r2SCAN predicts that LaMnCuGe$_2$ (001) in I$\bar{4}$m2, No. 119 (outermost layer La, subsurface Ge and, on the other side, outermost layer Ge, subsurface MnCu) has a mean surface energy of 1.39 J/m² and a mean tensile surface stress averaged over directions of 0.3 N/m.